{"formula": "In4AuAg3O8", "sg": "R-3m, #166", "xc": "HSE06", "energy relative to the composition-weighted average of AgInO2 and AuInO2 in their R-3m forms [meV per atom]": -10.78}